DFT results

With DFT (r2SCAN), we obtain for BaAcAg4 in P6/mmm an E_f of -0.3 eV/atom.